We ran HSEsol on the Pb2AcNaS4(100) surface (I4/mmm) (14.8 Å film) (remark: doubtful: it includes the strain energy of another functional's geometry) and found that its surface energy σ is 0.36 J/m^2. We ran sX-LDA on the NaLuSe<sub>2</sub>(11-20) surface (R-3m) (thickness t = 6.0 Å) (remark: doubtful: it includes the strain energy of another functional's geometry) and found that its surface energy σ is 0.97 J/m^2. When the Hf<sub>2</sub>ZrNi(110) surface (P4/mmm) (thickness t = 8.9 Å) is calculated with PET-OMat-S (machine-learned potential), the surface energy σ is 1.44 J/m^2. We ran PET-OMAD-S (machine-learned potential) on the YNb<sub>2</sub>Ru<sub>3</sub>(110) surface (P4/mmm) (thickness t = 4.4 Å) and found that its surface energy σ is 1.81 J/m^2. We ran HSE06 on the Ir<sub>2</sub>Co<sub>3</sub>(110) surface (I4/mmm) (thickness t = 7.5 Å) (remark: doubtful: it includes the strain energy of another functional's geometry) and found that its surface energy σ is 2.55 J/m^2. We ran r²SCAN on the HfTa<sub>4</sub>Nb<sub>5</sub>(101) surface (P4/mmm) (thickness t = 6.4 Å) and found that its surface energy σ is 2.50 J/m^2. We ran MACE-MPA-0 (machine-learned potential) on the WNi<sub>3</sub>Zn<sub>2</sub>(110) surface (P4/mmm) (thickness t = 7.5 Å) and found that its surface energy σ is 1.93 J/m^2. We ran MS-B86bl on the Hf<sub>3</sub>Mn<sub>2</sub>Pd(101) surface (P4/mmm) (thickness t = 9.0 Å) (remark: doubtful: it includes the strain energy of another functional's geometry) and found that its surface energy σ is 2.06 J/m^2. We ran LDA on the (11-20) surface of Ir3Pt (R-3m) (5.5 Å film) (remark: doubtful: it includes the strain energy of another functional's geometry) and found that its surface energy σ is 3.72 J/m^2. When the HfTaGe(001) surface (I4/mmm) (thickness t = 14.6 Å) is calculated with HISS (remark: doubtful: it includes the strain energy of another functional's geometry), the surface energy σ is 2.00 J/m^2. When the TaWMo<sub>2</sub>P<sub>4</sub>(11-20) surface (P3m1) (thickness t = 6.4 Å) is calculated with PET-OMat-S (machine-learned potential), the surface energy σ is 2.26 J/m^2. When the (10-10) surface of Sc3RuGa2Al3 (P-62m) (5.7 Å film) is calculated with HSEsol (remark: doubtful: it includes the strain energy of another functional's geometry), the surface energy σ is 1.82 J/m^2. When the Sc<sub>2</sub>SnN(11-20) surface (R-3m) (thickness t = 6.5 Å) is calculated with SevenNet-l3i5 (machine-learned potential), the surface energy σ is 0.93 J/m^2. When the CsIF(110) surface (I4/mmm) (thickness t = 9.3 Å) is calculated with mBEEF (remark: doubtful: it includes the strain energy of another functional's geometry), the surface energy σ is 0.08 J/m^2. We ran WC on the Zn<sub>2</sub>ZrF<sub>8</sub>(001) surface (C2/m) (thickness t = 4.3 Å) (remark: doubtful: it includes the strain energy of another functional's geometry) and found that its surface energy σ is 0.26 J/m^2. We ran r²SCAN on the (010) surface of VNb2TaO8 (Imm2) (3.4 Å film) (remark: not the ground state) and found that its surface energy σ is 1.01 J/m^2.